HSE06-D3(BJ)//r2SCAN+rVV10 gives the etch step *Al + *OH + HI(g) → *Al-I + H2O(g) (HI turning OH into H2O) on amorphous Al2O3 with an OH coverage of 7.2 nm⁻² (1.11 nm² cell) (remark: not checked against measurements; a higher saddle may lie on the way; a lower path may exist; one patch of a glass that a learned potential made; other bonds change too; the saddle covers only a later part of the step; the saddle covers only part of the step; the surface is metastable, as it has a lower form) a reverse barrier (from the adsorbed products) of 0.05 eV.